DFT results

tetragonal CaAg2Ge2 [I4/mmm], biaxial ε∥ = +3%, (001) plane by DFT-r2SCAN => calculated band gap 0.00 eV